With rev-vdW-DF2, we obtain for the band of the Ge-H stretch of GeH bonded to three Si (one mode per cell) at the reacting site before the step O-H* + MoO2Cl2 → O-MoO2Cl* + HCl on Si0.5Ge0.5(100) in which the dimer Si carries OH and the dimer Ge carries H, alternating sides along the row (1.2 nm² supercell) (remark: one random arrangement of the alloy) an average length of the stretching bonds of 1.558 Å. Calculations on an O atom (neighbours Ga at 1.87 Å (which has 4 O), Ga at 1.93 Å (4 O), Zn at 1.97 Å (3 O), Ga at 2.19 Å (5 O); 3.08 Å from the defect) at interstitial H (charge -1; as H on metal; nearest metals Zn at 1.6 Å, Zn at 2.2 Å, Zn at 2.4 Å, Zn at 2.8 Å and Ga at 2.8 Å) in amorphous oxide of Ga and Zn in the atomic ratio 1:1 with LAK on r²SCAN geometries (remark: such values missed their lab check; a learned potential made the glass; usually not the lowest form at this charge; includes a lasting rearrangement of the glass) yield a ¹⁷O QCC (C_Q) of 2.58 MHz and a quadrupolar asymmetry parameter ηQ of 0.68. With HSE06 on r²SCAN geometries, we obtain for an In atom (with a share of the trapped electrons; neighbours O at 2.15, 2.18, 2.20 and 2.47 Å; nearest metal Ga at 2.70 Å; 2.86 Å from the defect) at interstitial H (charge -1; as a hydroxyl; nearest metals Ga at 2.3 Å, Ga at 2.5 Å, In at 2.6 Å, Ga at 2.6 Å and In at 2.9 Å) in amorphous oxide of In and Ga in the atomic ratio 1:1 (remark: such values missed their lab check, which had only other elements; a learned potential made the glass; metals trap two of the electrons, and in HSE06 such forms are almost never as stable as charge +1; includes a lasting rearrangement of the glass; the sign means little, as η is near 1) a ¹¹⁵In NQCC (C_Q) of 244 MHz and a quadrupolar asymmetry parameter ηQ of 0.95. Calculations on an N atom (bonded to 2 C and Si, and to Si of the surface; N-C 1.49 to 1.51 Å, N-Si 2.13 Å, N-surface Si 1.81 Å) of intact adsorbed SiH2(NEt2)2 on beta-Si3N4 (0001) (clean surface) (areal coverage of 0.67 per square nanometer) with HSE06 ΔSCF on r²SCAN+rVV10 geometries (remark: its lab check passed, but had no case like this; the surface is metastable, as it has a lower form; partly dissociated, with a bond stretched by over 18%; at best metastable, as a reacted form is lower) yield a N 1s BE (vs. E_vac of the adsorbate-free surface, one-point calibration to experiment) of 404.73 eV and a N 1s core-level shift with respect to the substrate line of 2.08 eV. With r²SCAN+rVV10, we obtain for a single Ge adatom on clean α-Al2O3(0001) (remark: this method missed its lab check on barriers) an adatom migration barrier for hopping in the most favourable direction of 0.423 eV. Calculations on H adatom on Ru(0001) already carrying 2.9 CH2CHCH2 species/nm² (1.02 nm² surface supercell) with rev-vdW-DF2 yield a net Bader charge of the adsorbate of -0.27 e, a change in work function due to adsorption of 0.00 eV and a highest harmonic vibrational frequency of the adsorbate of 1177 cm⁻¹. With HISS, we obtain for oxygen-vacancy–nitrogen complex near the amorphous SiO2/amorphous InGaZnO4 interface (model no. 2) (d_int = 0.5 Å (in a-InGaZnO4, from interface #2)) (remark: one site in one model; the defect moves or rebonds away from this site; a lower structure may be missing; includes a wider rearrangement of the stack; an unsure charge correction; not checked against measurements) a binding energy Eb referenced to an isolated N atom, positive for a bound state, for the Fermi level at the valence band maximum of amorphous InGaZnO4 of 5.19 eV. With r2SCAN, we obtain for (111) cleavage through a layer of substitutional Si on Co sites in cobalt disilicide in #225 (fluorite (C1) lattice, Si areal density 2.05 nm⁻², i.e. 1 Si per 4 in-plane primitive cells, charge-neutral supercell, cut between planes spaced 1.53 Å, both fracture surfaces Si-terminated) a decohesion energy for complete rigid separation of 3.262 J/m^2. Calculations on an O atom (bonded to 2 Al at 1.71 to 2.11 Å and 1 Ga at 1.85 Å; 1.5 Å from the defect's centre; 0.9 Å into the amorphous Al2O3 from the interface) at an O vacancy (charge +2; at the interface) in a stack of Al2O3/In0.5Ga0.5As(001) with the substrate ending in a cation plane with PBEsol ΔSCF on HSE06 geometries (remark: atoms' shifts narrowly missed their lab check; one small model of the interface; the alloy is an ordered stand-in) yield a ΔBE (O 1s, same atom, with defect minus without) of 0.57 eV, an O 1s chemical shift due to initial-state effects, relative to the same atom in the defect-free system of 1.24 eV and a core-hole screening contribution to the O 1s shift with respect to the same atom in the absence of the defect of -0.67 eV. Calculations on the etch step (*Ge)2(*GeCl)GeCl + F(g) → (*Ge)2GeClF + *GeCl• (F• breaking the Ge-Ge dimer bond) on Ge(100)-(2×1), with one Cl on each dimer atom (1.28 nm² cell) with RPBE//r²SCAN+rVV10 (remark: r2SCAN+rVV10 missed its lab check on barriers; a barrierless path may exist; a lower path may exist; any barrier to the etchant's arrival is left out; its electronic state is in doubt; semilocal DFT tends to lower or remove radicals' barriers; the saddle covers only a later part of the step; the saddle covers only part of the step) yield a backward reaction barrier of 0.13 eV. With r²SCAN+rVV10//rev-vdW-DF2, we obtain for Hf(NH3)Cl4* dissociation to Hf(NH3)Cl3* + Cl* on the HfN(100) surface exposing both Hf and N (remark: the same calculation in rev-vdW-DF2 missed its lab check) a forward activation barrier from the adsorbed reactant of 0.95 eV. Calculations on dissolved Si in V2N in P-31m (rich limits set by the pure elements or spontaneous vacancies, ignoring other compounds) with r2SCAN (remark: not checked against measurements) yield an activation energy for interstitial diffusion at equilibrium under V-rich conditions, referenced to the most stable site of 4.08 eV and an activation energy for interstitial diffusion at equilibrium under N-rich conditions, referenced to the most stable site of 5.26 eV.